First-principles data

compound & symmetry & method & remark & result \\
\hline
Hf2PdSb3 & P-4m2 & DFT (r2SCAN) & - & formation energy from the elements -0.54 eV/atom \\
ordered Ga0.75Al0.25Sb & Pm & PET-OMat-S+D3(BJ) (machine-learned potential) & - & mean atomic volume 28.9 Å3/atom \\
MoZrHf2N4 & Pmmm & r2SCAN+D3(BJ) & - & formation energy from the elements -1.56 eV/atom \\
Nb2Mo2SSe7 & P3m1 & hybrid DFT (HSE06) & - & computed VBM–CBM gap 0.00 eV \\
Hg2Cd4Se2Te3S & C2 & r2SCAN+D3(BJ) & - & direction-averaged hole mass m_h (harmonic mean) 0.146 mₑ; energy relative to the composition-weighted average of Cd2HgSeTe2 and Cd2HgSeS2 in their Imm2 forms 16.15 meV atom⁻¹ \\
Ge3InGaTe6 & R3m & rVV10 & without LO-TO splitting & highest optical phonon frequency at Γ 178 cm-1 \\
ZrPdF6 & R-3 & PBEsol+DMFT & - & computed VBM–CBM gap 4.47 eV \\
ZrTaW2Si2 & Fmm2 & MACE-MPA-0 (machine-learned potential) & - & mean atomic volume 15.8 Å3/atom \\
BiBaLi & P6_3/mmc & hybrid DFT (HSE06) & - & computed lowest direct band-gap energy E_dir 1.159 eV \\
Rh2PdSb & I4/mmm & OFR2 & - & computed VBM–CBM gap 0.00 eV \\
CdRbAsBr3Cl3 & P1 & PET-OMAD-S (machine-learned potential) & without LO-TO splitting & highest optical phonon frequency at Γ 236 cm-1 \\
Ga6In2Se7S & P3m1 & r2SCAN+D3(BJ) & - & electron effective mass 0.17 mₑ \\